Simulation summary

r²SCAN shifted to the HSE06 gap gives CEu2F2N2 (P-3m1, trigonal) a refractive index at 589 nm (across c) of 1.95 and a refractive index at 589 nm (along c) of 2.21. r²SCAN shifted to the HSE06 gap gives SrRhPuO6 (P-31c) a refractive index at long wavelengths of 2.53, an electronic permittivity of 6.39, a refractive index at 589 nm of 2.71, a birefringence at long wavelengths of 0.541, a birefringence at 589 nm of 0.609 and an onset of direct absorption at 1 per μm of 1.91 eV.